Calculated properties

With r²SCAN+rVV10, we obtain for the reaction O-H* + RuCpEt(CO)2 → O-Ru(C5H5)(CO)2* + C2H6 (RuCpEt(CO)2 = dicarbonyl(cyclopentadienyl)(ethyl)ruthenium) at a full inhibitor layer of acetic acid (bound by AcOH + OH* → C2H3O2* + H2O; 0.7 per nm²) on methylated amorphous SiO$_2$ with 2.8 Si-CH$_3$/nm² and 1.4 OH/nm² (model of SiOCH) (1.45 nm² cell) (remark: not checked against measurements; one patch of a glass that a learned potential made; the slab may have a lower form) an E$_{TS}$ relative to the separated reactants of 1.73 eV, an energy barrier with respect to the adsorbed state of 2.33 eV, an E$_{TS}$(inhibited) − E$_{TS}$(uninhibited), each at its best site of 0.90 eV, an energy of the adsorbed products relative to the separated reactants of -0.11 eV and a reaction energy from the separated reactants to the separated products of 0.15 eV. Calculations on the etch step (*Si)GeH3 + HF(g) + H2O(g) → *SiH + GeH3F(g) + H2O(g) (HF breaking the last Ge-Si back bond, with H2O as the proton's relay) on Si(111):H (1 H per top Si) (1.15 nm² cell) with r²SCAN+rVV10 (remark: the saddle covers only part of the step; so low a frequency is only rough) yield a TS imag. freq. (lower limit) of 80 cm^-1. With transition-state theory on RPBE with r²SCAN+rVV10's prefactor, we obtain for an isolated Mo adatom on a pseudomorphic Ir monolayer on Ru(0001) (remark: not checked against measurements; the added element's arrangement is assumed) an adatom hop rate per path along the easy diffusion direction at 25 °C of 400 s⁻¹, an adatom hop rate per path along the easy diffusion direction at 100 °C of 41000 s⁻¹, an adatom hop rate per path along the easy diffusion direction at 250 °C of 7.9e+06 s⁻¹ and an adatom hop rate per path along the easy diffusion direction at 400 °C of 1.5e+08 s⁻¹. Calculations on the reaction SiH2* → SiH* + H* (decomposition of an adsorbed fragment; the group's H moves to a surface Si atom that is bonded to its site) bridging neighbouring atoms of two dimers in one row (Si and Ge) on (001)-(2×1) surface of Si, clean away from the reaction site (2.36 nm² cell) with r²SCAN+rVV10 yield a d(H–Si) at the TS (bond formed) of 1.65 Å, a R(Si-H) in the transition-state geometry, bond broken of 1.88 Å and a lower-bound estimate of the transition structure's imaginary frequency of 263 cm^-1. Calculations on CH$_3$CHO adsorbed on the Co (0001) facet with detailed balance with unit sticking on r²SCAN+rVV10//rev-vdW-DF2 (remark: the same calculation in rev-vdW-DF2 missed its lab check on binding energies) yield a log10 of the thermal desorption rate constant k$_{des}$ in s⁻¹ at 200 °C of 4.8, a log10 of the thermal desorption rate constant k$_{des}$ in s⁻¹ at 300 °C of 7.0 and a log10 of the thermal desorption rate constant k$_{des}$ in s⁻¹ at 400 °C of 8.5. Calculations on orthorhombic Co$_2$Si with optB88-vdW//rev-vdW-DF2 (remark: a lower electronic state may exist) yield a Δ$_f$H at T = 298 K within the harmonic approximation of -0.369 eV/atom. With r2SCAN, we obtain for a Zn atom (neighbours O at 1.91, 1.93 and 1.93 Å; nearest metal Zn at 2.95 Å; 1.92 Å from the defect) at an O vacancy (charge +1; the missing O was bonded to 4 Zn; nearest metals Zn at 1.7 Å, Zn at 1.9 Å, Zn at 2.1 Å, Zn at 2.5 Å and Zn at 3.4 Å) in Ga-Zn-O in the amorphous phase (Ga:Zn at. ratio 1:5) (remark: not checked against measurements; a learned potential made the glass; the isotropic part lacks core polarization; this form is never the stable one in HSE06) a ⁶⁷Zn isotropic hf coupling of 28.6 MHz, a principal value of A(⁶⁷Zn) with the smallest magnitude of 24.1 MHz, a ⁶⁷Zn hyperfine principal value (intermediate in magnitude) of 24.4 MHz and a largest-magnitude principal component of the zinc-67 hyperfine interaction of 37.2 MHz. With RPBE, we obtain for $\mathrm{Vac_{Ti}}$-mediated $\mathrm{Ta_{Ti}}$ diffusion in TiN (path: the lowest for long-range travel) (remark: not checked against measurements) a lowest eigenvalue of the saddle-point elastic dipole tensor relative to the orientation-averaged ground state (positive for lattice expansion) of 4.3 eV, a middle principal value of the elastic dipole difference between the transition state and the orientational average of the ground state, positive for expansion of 5.9 eV and a max. principal value of the migration dipole tensor, transition state minus orientational average of the ground state (> 0 for expansion) of 29.7 eV. With r2SCAN, we obtain for an O atom (bonded to 1 In and 3 Zn; 3.68 Å from the defect) at an O vacancy holding one H (charge -1; as H on metal; the missing O was bonded to 2 Ga and 1 Zn; nearest metals Ga at 1.8 Å, Zn at 1.9 Å, Ga at 2.7 Å, Ga at 3.1 Å and Ga at 3.4 Å) in amorphous phase of In-Ga-Zn-O with 1:1:4 cation stoichiometry (remark: not checked against measurements; a learned potential made the glass; it may ionize in a larger cell; metals trap two of the electrons, and in HSE06 such forms are almost never as stable as charge +1; without the cell's charged background, about 0.2 eV higher per unit of positive charge; with the core hole its sign may differ) an initial-state contribution to the O 1s binding energy shift from the average over O atoms in the defect-free film of -0.92 eV and a change in the atom's initial-state O 1s binding energy on introducing the defect of -0.07 eV. Calculations on a surface N atom (bonded to H and 2 Si; 1.5 Å below the surface's top heavy atom) of amorphous Si2N2O with 1.7 NH2, 3.4 OH and 3.4 NH per nm² with HSE06 ΔSCF on r²SCAN+rVV10 geometries (remark: its lab check passed, but had no case like this; one small patch, and a learned potential made the glass; the surface is metastable, as it has a lower form) yield a N 1s ionization potential (IP, relative to vacuum, aligned to one experimental line) of 403.28 eV and a nitrogen 1s core-electron binding energy shift (ΔCEBE) from the same level in the substrate of 1.02 eV. With r2SCAN, we obtain for LiSrGe2 (Pnma) (r2SCAN structure, axes b < a < c) a resistivity–mean free path product for transport along a, constant-λ approximation of 25.1 ×10⁻¹⁶ Ω m², a (ρ₀λ)_b, constant mean free path of 22.0 ×10⁻¹⁶ Ω m², a (ρ₀λ)_c, constant mean free path of 115 ×10⁻¹⁶ Ω m² and a resistivity times electron mean free path (same λ for all states, from the directional mean of the conductivity) of 31.9 ×10⁻¹⁶ Ω m². Calculations on an In atom (bonded to 6 O; 3.91 Å from the defect) at an O vacancy (charge +2; the missing O was bonded to 1 In and 2 Ga; nearest metals Ga at 1.7 Å, Ga at 1.8 Å, In at 2.1 Å, Ga at 3.0 Å and Ga at 3.2 Å) in In-Ga-O in the amorphous phase (In:Ga at. ratio 1:1) with r2SCAN (remark: not checked against measurements; a learned potential made the glass; without the cell's charged background, about 0.2 eV higher per unit of positive charge; with the core hole its sign may differ) yield an initial-state contribution to the In 1s binding energy shift from the average over In atoms in the defect-free film of -0.24 eV and a change in the atom's initial-state In 1s binding energy on introducing the defect of -0.36 eV.